With r2SCAN+rVV10, we obtain for BaRb<sub>3</sub>Cs<sub>3</sub>I<sub>8</sub> in R-3m, No. 166 a formation energy of -1.78 eV/atom.